amorphous SiOₓ with x = 1.5 (modelled as Si44O66), reaction Si-Si + H2 → Si-H + H-Si of one molecule with one Si-Si bond, at one 2.36 Å bond picked for a low transition state, with the attacked Si bonded to 2 O and 2 Si, and the leaving Si to 2 O and 2 Si at angles of 97°, 115° and 117° to the bond; r²SCAN on r²SCAN+rVV10 geometries (remark: not checked against measurements; the glass is a bond-switching model); relative energy ΔE of the reactant complex (free gas + empty glass = 0): 0.42 eV
a-SiC:H with 42 at.% H (modeled as Si$_{40}$C$_{44}$H$_{60}$), reaction Si-C + CH3OH → Si-OCH3 + H-C of one molecule with one Si-C bond, at one 1.89 Å bond picked for a low product, with the attacked Si bonded to 4 C, and the leaving C to 1 H and 3 Si at angles of 84°, 113° and 116° to the bond; rev-vdW-DF2 on r²SCAN+rVV10 geometries (remark: not checked against measurements; the glass is a bond-switching model); relative energy ΔE of the reactant complex (free gas + empty glass = 0): 0.11 eV
amorphous-phase InGaZnO$_4$, reaction In-O + NH3 → In-NH2 + H-O of one molecule with one In-O bond, at one 2.19 Å bond picked as typical, with the attacked In bonded to 6 O, and the leaving O to 4 In at angles of 108°, 112° and 139° to the bond; rev-vdW-DF2 on r²SCAN+rVV10 geometries (remark: not checked against measurements; a learned potential made the glass; the search is unsure in glasses with a metal); relative energy ΔE of the reactant complex (free gas + empty glass = 0): 1.40 eV
amorphous SiO2 with one OH group to six Si (modelled as Si36O75H6), reaction Si-O + HBr → Si-Br + H-O of one molecule with one Si-O bond, at one 1.64 Å bond picked for a low transition state, with the attacked Si bonded to 4 O, and the leaving O to 2 Si at an angle of 125° to the bond; PBE0-D3(BJ) on r²SCAN+rVV10 geometries (remark: not checked against measurements; the glass is a bond-switching model); relative energy ΔE of the reactant complex (free gas + empty glass = 0): -0.51 eV
H-free amorphous silicon oxycarbide with 9 at.% C (Si$_{42}$C$_{10}$O$_{64}$ model), reaction Si-C + CH3OH → Si-OCH3 + H-C of one molecule with one Si-C bond, at one 1.97 Å bond picked for a low product, with the attacked Si bonded to 3 O and 1 C, and the leaving C to 4 Si at angles of 100°, 110° and 111° to the bond; rev-vdW-DF2 on r²SCAN+rVV10 geometries (remark: not checked against measurements; the glass is a bond-switching model; other bonds change too); relative energy ΔE of the reactant complex (free gas + empty glass = 0): -0.59 eV
amorphous-phase Si$_2$N$_2$O, reaction Si-O + CH3OH → Si-OCH3 + H-O of one molecule with one Si-O bond, at one 1.64 Å bond picked as typical, with the attacked Si bonded to 1 O and 3 N, and the leaving O to 2 Si at an angle of 128° to the bond; PBE0-D3(BJ) on r²SCAN+rVV10 geometries (remark: not checked against measurements; a learned potential made the glass; other bonds change too); relative energy ΔE of the reactant complex (free gas + empty glass = 0): 0.40 eV
amorphous Y2O3, reaction Y-O + H2 → Y-H + H-O of one molecule with one Y-O bond, at one 2.29 Å bond picked for a low transition state, with the attacked Y bonded to 6 O, and the leaving O to 3 Y at angles of 104° and 151° to the bond; rev-vdW-DF2 on r²SCAN+rVV10 geometries (remark: not checked against measurements; a learned potential made the glass; the search is unsure in glasses with a metal); relative energy ΔE of the reactant complex (free gas + empty glass = 0): 0.30 eV
hydrogenated amorphous carbon with 36 atomic percent hydrogen (simulated as C$_{96}$H$_{54}$), reaction C=C + HCl → C(Cl)-CH of one molecule with one C=C bond, at one 1.36 Å bond picked as typical, with the attacked C bonded to 3 C, and the double bond's other C to 3 C at angles of 117° and 117° to the bond; rev-vdW-DF2 on r²SCAN+rVV10 geometries (remark: not checked against measurements; the glass is a bond-switching model; the molecule is no longer intact at the start); relative energy ΔE of the reactant complex (free gas + empty glass = 0): 0.84 eV